[B2GP-PLYP-D3(BJ)//ωB97X-D3(BJ)] electron-induced heterolytic cleavage of gas-phase V(SH) into the V cation and the SH anion (remark: not checked against measurements): 0 K thermochemical threshold energy = 7.48 eV
[PBEsol] polar orthorhombic (Pca21) ZrO2 with Ti on 6.25% of the cation sites, clamped to the polar phase's (001) plane at -2% biaxial strain, in its own lowest orientation, one quasi-random Zr30Ti2O64 cell (remark: not checked against measurements): total energy difference with respect to the Pca2_1 ferroelectric film = -18.9 meV per formula unit